DFT-r2SCAN predicts that CaMgNH in I-4m2 has a density of 2.469 g cm⁻³, an average nearest-neighbor distance of 2.248 Å, an a of 4.640 Å, a lattice constant c of 9.920 Å and a mean distance between the hydrogen site and the 4 closest atoms of 2.337 Å.
DFT-PBE gives ZrCrN₂ in P-6m2 (remark: not the ground state) a magnetic moment of 0.75 μ_B/atom.